First-principles data

crystal  space group  case  expt.  theory  result
hcp Cu  -  (0001) surface plane, 6.2 Å film  bulk Cu (Fm-3m): band gap 0 eV (a metal, no gap)  optB88-vdW  calculated E_g 0.00 eV
CuIn2S4  I41/amd  Mn substituting for In, 1 in 8  -  LDA  total spin moment m_s of the cell 2.552 μB; largest local magnetic moment (spin contribution) 3.082 μB